compound; space group; case; method; result
Ge₃NiY₂; P6/mmm; -; DFT-r2SCAN; density of states within about 0.4 eV of the Fermi level 0.353 states/eV per atom
Hf₂KO₆Pb; C2/c; -; DFT-HSE06; density of states within about 0.4 eV of the Fermi level 0.157 states/eV per atom
Ca2GaTe4; P21/m; -; optB88-vdW; density of states within about 0.4 eV of the Fermi level 0.107 states/eV per atom
C₅Ti₂WZr₂; R3̄m; at 16 GPa; DFT-r2SCAN; density of states within about 0.4 eV of the Fermi level 0.220 states/eV per atom
CoMnNi₁₄; Amm2; uniaxially strained by -3.6% along [010], zero transverse strain; DFT-r2SCAN; "density of states within about 0.4 eV of the Fermi level 1.021 states/eV per atom; spin polarisation near the Fermi level -71.37 %; largest spin moment on one atom 3.437 μB; energy relative to the unstrained cell 17.43 meV/atom; uniaxial stress, positive in tension -15.29 GPa"
O₁₂TaTi₅; C2/m; -; DFT-PBEsol; density of states within about 0.4 eV of the Fermi level 0.455 states/eV per atom
C₆Si₂Ta₃Zr; P3m1; -; HSEsol; density of states within about 0.4 eV of the Fermi level 0.196 states/eV per atom
Hf₂NbTe₆; P3̄1c; -; MS-PBEl; density of states within about 0.4 eV of the Fermi level 0.519 states/eV per atom
Ca2Ag8BiSb; P-4m2; +6.75% shear strain between [100] and [001]; DFT-PBEsol; "density of states within about 0.4 eV of the Fermi level 0.335 states/eV per atom; energy relative to the unstrained cell 10.08 meV/atom; shear stress 2.272 GPa"
Al₆Mn₅; Immm; -; PBEsol+SOC; "density of states within about 0.4 eV of the Fermi level 0.730 states/eV per atom; largest spin moment on one atom 2.503 μB; largest orbital moment on one atom, in size 0.035 μB"
MoNbS₈Zr₂; Imm2; -; DFT (LDA); density of states within about 0.4 eV of the Fermi level 0.366 states/eV per atom
CrZn; Pm-3m; -; r2SCAN-L; "density of states within about 0.4 eV of the Fermi level 0.669 states/eV per atom; largest spin moment on one atom 3.492 μB"